First-principles data

* an O vacancy in amorphous In-Zn oxide (In:Zn = 1:2), 26 sampled sites that can trap electrons, Fermi level at the conduction band minimum: HSE (remark: a learned potential made the glass; not checked against measurements) fraction of sites where charge state 0 has the lowest formation energy 15 %
* vacant O site in amorphous In–Ga–Mg oxide (In:Ga:Mg = 1:1:1), sample of 24 electron-trapping sites, Fermi energy at the conduction band edge: DD-PBE0 (remark: a learned potential made the glass; not checked against measurements) fraction of sites where charge state 0 has the lowest formation energy 100 %
* oxygen vacancy (V_O) in amorphous indium gallium oxide with In:Ga = 1:1, sample of 30 electron-trapping sites, Fermi energy at the conduction band edge: HSE06 (relaxed in HSE06) (remark: a learned potential made the glass; not checked against measurements) fraction of sites where charge state 0 has the lowest formation energy 20 %